First-principles data

Ge1 Hf1 Ta1 [No. 139] by GGA-PBEsol -> bulk modulus 169 GPa
AgGaS2 [P3m1], on the lattice of AgAlS2 by GGA-PBEsol -> shear modulus (Hill average) 28.45 GPa, Young's modulus (Hill average) 77.65 GPa, elastic constant C11 135.3 GPa, elastic constant C12 64.59 GPa, elastic constant C13 66.17 GPa; vs expt.: unstrained AgGaS2 (I-42d): shear modulus = 19 GPa, Young's modulus = 52 GPa
Cu3 Sn1 [No. 194] by GGA-PBEsol -> reflectance at 589 nm 64.28 %, refractive index at 589 nm 2.827, extinction coefficient at 589 nm 4.125, refractive index at 193 nm 1.144, extinction coefficient at 193 nm 2.166
Hg1 O8 Pd4 [No. 166] by SevenNet-l3i5 (machine-learned potential) -> energy of formation -0.27 eV/atom
anti-La2O3-type Mg3N2 by GGA-PBEsol -> energy of formation -0.69 eV/atom; vs expt.: Mg3N2 (cubic, Ia-3): formation enthalpy = -461.5 kJ/mol (298 K)
Pd3 Si1 [No. 221] by rev-vdW-DF2 -> volume 14.3 Å³/atom
Ir1 Na4 S4 [No. 12] by HSE (remark: not the ground state) -> calculated band gap 0.00 eV
Ba1 Bi2 S6 [No. 162] by GGA-PBEsol (remark: without LO-TO splitting) -> top optical phonon 290 cm-1
ordered Si0.375Ge0.625 [No. 160], (0001)-plane biaxial strain: +1.5% by B3PW91 -> calculated band gap 1.26 eV
Ag1 Au1 In2 Te4 [No. 121] by HSE -> calculated band gap 0.29 eV
Ba1 Fe1 La1 Nb1 O6 [No. 82] by SCAN+rVV10 -> density of states within about 0.2 eV of the Fermi level 0.304 states/eV per atom, spin polarisation near the Fermi level -100 %, largest spin moment on one atom 3.767 μB
Cu2 Fe3 Ni3 [No. 65] by PET-OMat-S (machine-learned potential) -> energy of formation 0.03 eV/atom
Ga2 O3 [No. 62] by r²SCANh -> calculated band gap 3.11 eV; vs expt.: Ga2 O3 (C2/m): band gap = 4.9 eV (bulk)
LuBiO2 [R-3m] by revTPSS -> density of states within about 0.2 eV of the Fermi level 0.133 states/eV per atom
keatite (SiO2) [P43212], +1.2% shear strain between [001] and [110] by SOGGA11 (remark: doubtful) -> hole mass (harmonic mean over directions) 3.360 m_e
CaAs [F-43m] by r²SCAN+D3(BJ) -> calculated band gap 0.00 eV
Al2 La1 O6 Sc1 [No. 44] by r²SCAN -> lattice constant a 5.300 Å, lattice constant b 7.414 Å, lattice constant c 5.227 Å, density 5.398 g/cm³, mean distance to the nearest neighbour 1.961 Å, shortest distance from Sc to its first shell of neighbours 2.159 Å
TlGaSTe [P3m1] by PET-OMAD-S (machine-learned potential) (remark: doubtful: it includes the strain energy of another functional's geometry) -> energy of formation -0.20 eV/atom
Nb1 O7 Y3 [No. 63] by GW (G₀W₀@r²SCAN) -> calculated band gap 4.77 eV
C10H4N4S4 [P21/c] by LDA (remark: doubtful) -> hole mass (harmonic mean over directions) 1.348 m_e
ordered MnTe0.375Se0.625 [No. 8] by HSE (remark: not the ground state) -> calculated band gap 0.00 eV
Cr1 In1 Pt2 [No. 123], +2.4% biaxial strain in (001), no Poisson relaxation by r²SCAN -> calculated band gap 0.00 eV
Ag1 Na1 Se1 [No. 67] by MACE-MPA-0 (machine-learned potential) (remark: doubtful: it relaxed to a cell whose proportions differ from the given one's by over 8%) -> volume 28.3 Å³/atom
Ir2 Nb5 Zr1 [No. 115] by r²SCAN -> energy of formation -0.50 eV/atom
Bi2Ir2O7 [Fd-3m] by BLYP -> density of states within about 0.4 eV of the Fermi level 0.354 states/eV per atom
Ba2 Ga1 O6 Sb1 [No. 225] by PET-MAD-S 1.6 (machine-learned potential) -> shear modulus (Hill average) 94.30 GPa, Young's modulus (Hill average) 235.2 GPa, elastic constant C11 241.8 GPa, elastic constant C12 111.2 GPa, elastic constant C44 120.6 GPa, Poisson's ratio (Hill average) 0.247
Hg1 In1 Pd1 Pt1 [No. 47], under 16 GPa pressure by r²SCAN -> volume 16.2 Å³/atom
Fe1 Mn3 Si4 Y2 [No. 115] by GGA-PBEsol -> net moment 0.60 μB/atom
C1 O2 [No. 136] by HSE06+D3 -> lowest optical phonon at the zone centre (negative if imaginary) 88.47 cm⁻¹
Bi2 Cu3 K1 Rb2 [No. 166] by HSE -> onset of strong absorption (10 per μm) 2.355 eV, reflectance at 589 nm 30.74 %, refractive index at 589 nm 3.486, extinction coefficient at 589 nm 0.088, refractive index at 193 nm 1.081, extinction coefficient at 193 nm 1.378
Ba1 O4 Sr1 Tl4 [No. 10] by rVV10 -> elastic Debye temperature 174.8 K
Co1 Ge2 Ni2 Ti1 [No. 99] by optB86b-vdW (remark: doubtful: it includes the strain energy of another functional's geometry) -> energy of formation -0.30 eV/atom